First-principles data

WC gives the (010) surface of Sc₅Bi (Cmmm, no. 65) (film thickness 13.9 Å) an electron work function of 2.75 eV.